Simulation summary

With r2SCAN+rVV10, we obtain for trigonal Mn1 Te5 Zn4 (P3m1) a formation energy per atom of -0.53 eV per atom.

Calculations on rhombohedral Np1 O4 Pu1 (R-3m) with r2SCAN+U yield a formation energy per atom of -3.64 eV per atom.

With r2SCAN, we obtain for Y5Co2Pd (I4/mcm) a formation energy per atom of -0.26 eV per atom.

With r2SCAN, we obtain for rhombohedral Bi2 O6 Sr1 Te1 (R3) a formation energy per atom of -1.59 eV per atom.

With r2SCAN+rVV10, we obtain for hexagonal Br12 Ca3 In5 (P-62m) a formation energy per atom of -1.43 eV per atom.

Calculations on cubic Fe4 Mn1 W1 (F-43m) with r2SCAN yield a formation energy per atom of 0.08 eV per atom.

With r2SCAN+rVV10, we obtain for C12H14N4O6Zn (P-1) a formation energy per atom of -0.43 eV per atom.

Calculations on orthorhombic In1 Y5 (Cmmm) with r2SCAN yield a formation energy per atom of -0.18 eV per atom.